Calculated properties

Formula, Symmetry, Method, Result
tetragonal LaIrIn5, "P4/mmm, No. 123", r2SCAN, average self-force constant of La 123 N/m; average self-force constant of Ir 142 N/m; average self-force constant of In 87 N/m
monoclinic TlFeS2, "C2/m, No. 12", r2SCAN, average self-force constant of Tl 18 N/m; average self-force constant of Fe 205 N/m; average self-force constant of S 114 N/m
tetragonal BaSr4Fe5O15, "P4/mmm, No. 123", r2SCAN+U, average self-force constant of Ba 153 N/m; average self-force constant of Sr 100 N/m; average self-force constant of Fe 269 N/m; average self-force constant of O 110 N/m
Na2ZnBr4, Pnma, r2SCAN+rVV10, average self-force constant of Na 32 N/m; average self-force constant of Zn 110 N/m; average self-force constant of Br 60 N/m
hexagonal CaNb4O11, "P6322, No. 182", r2SCAN, average self-force constant of Ca 83 N/m; average self-force constant of Nb 439 N/m; average self-force constant of O 217 N/m
monoclinic KLiPO3F·H2O, "P21/c, No. 14", r2SCAN, average self-force constant of K 41 N/m; average self-force constant of Li 83 N/m; average self-force constant of H 262 N/m; average self-force constant of P 1064 N/m; average self-force constant of O 402 N/m; average self-force constant of F 195 N/m
Mg6NiO8, Fm-3m, r2SCAN+U, average self-force constant of Mg 193 N/m; average self-force constant of Ni 589 N/m; average self-force constant of O 223 N/m
columbite-type MgNb2O6, -, r2SCAN, average self-force constant of Mg 142 N/m; average self-force constant of Nb 531 N/m; average self-force constant of O 234 N/m